DFT results

With r²SCAN, we obtain for La3ScIr8 in R3m a mean Bader charge (La) of 1.48 e, a mean Bader charge (Sc) of 1.67 e and a mean Bader charge (Ir) of -0.76 e.
With r²SCAN, we obtain for Nb<sub>6</sub>SnSb in Amm2 a mean Bader charge (Nb) of 0.33 e, a mean Bader charge (Sn) of -0.90 e and a mean Bader charge (Sb) of -1.07 e.
With r2SCAN+rVV10, we obtain for C<sub>14</sub>H<sub>14</sub>B<sub>2</sub>CuN<sub>2</sub>O<sub>8</sub>S<sub>4</sub> in P-1 a mean Bader charge (N) of -1.37 e, a mean Bader charge (H) of 0.33 e, a mean Bader charge (Cu) of 0.73 e, a mean Bader charge (B) of 2.32 e, a mean Bader charge (C) of 0.28 e and a mean Bader charge (O) of -1.32 e.
With r2SCAN+rVV10, we obtain for BaSrRhIn in R3m a mean Bader charge (Ba) of 0.92 e, a mean Bader charge (Sr) of 0.92 e, a mean Bader charge (Rh) of -1.48 e and a mean Bader charge (In) of -0.37 e.
With r²SCAN, we obtain for Ti<sub>4</sub>Mo<sub>2</sub>Zn<sub>3</sub>C<sub>3</sub> in C2/c a mean Bader charge (Ti) of 1.50 e, a mean Bader charge (Mo) of 0.76 e, a mean Bader charge (Zn) of -0.67 e and a mean Bader charge (C) of -1.83 e.
With r²SCAN, we obtain for Ti<sub>2</sub>Ni<sub>2</sub>GeSb in I-42d a mean Bader charge (Ti) of 1.41 e, a mean Bader charge (Ni) of -0.89 e, a mean Bader charge (Ge) of -0.52 e and a mean Bader charge (Sb) of -0.51 e.
With r2SCAN+rVV10, we obtain for La<sub>4</sub>SnPTe<sub>2</sub> in P2/m a mean Bader charge (La) of 1.57 e, a mean Bader charge (Sn) of -1.77 e, a mean Bader charge (P) of -1.84 e and a mean Bader charge (Te) of -1.34 e.
Calculations on Hf<sub>3</sub>Ti<sub>2</sub>Bi<sub>4</sub> in C2/m with r²SCAN yield a mean Bader charge (Hf) of 1.13 e, a mean Bader charge (Ti) of 0.74 e and a mean Bader charge (Bi) of -1.21 e.
With r²SCAN, we obtain for Sc5Ru4Cu in P4/mmm a mean Bader charge (Sc) of 1.48 e, a mean Bader charge (Ru) of -1.56 e and a mean Bader charge (Cu) of -1.16 e.
Calculations on C12H10CuN4O4 in P21/c with r2SCAN+rVV10 yield a mean Bader charge (Cu) of 1.17 e, a mean Bader charge (C) of 0.03 e, a mean Bader charge (O) of -0.63 e, a mean Bader charge (N) of 0.02 e and a mean Bader charge (H) of 0.09 e.
With r²SCAN, we obtain for EuSbBS4 in Pnma a mean Bader charge (Eu) of 1.57 e, a mean Bader charge (Sb) of 1.23 e, a mean Bader charge (B) of 1.79 e and a mean Bader charge (S) of -1.15 e.
With r²SCAN, we obtain for Sc3Ni2Ga in P4/mmm a mean Bader charge (Sc) of 1.47 e, a mean Bader charge (Ni) of -1.55 e and a mean Bader charge (Ga) of -1.31 e.
Calculations on MgCu3 in P63/mmc with r²SCAN yield a mean Bader charge (Mg) of 1.59 e and a mean Bader charge (Cu) of -0.53 e.
Calculations on Y<sub>3</sub>Mg<sub>3</sub>PtZn<sub>2</sub> in P-62m with r²SCAN yield a mean Bader charge (Y) of 1.54 e, a mean Bader charge (Mg) of 1.34 e, a mean Bader charge (Pt) of -3.76 e and a mean Bader charge (Zn) of -2.44 e.
Calculations on ZnTeO<sub>4</sub> in C2/c with r²SCAN yield a mean Bader charge (Zn) of 1.41 e, a mean Bader charge (Te) of 3.40 e and a mean Bader charge (O) of -1.20 e.
With r²SCAN, we obtain for Pd<sub>6</sub>BiTe in P4/mmm a mean Bader charge (Pd) of -0.15 e, a mean Bader charge (Bi) of 0.70 e and a mean Bader charge (Te) of 0.22 e.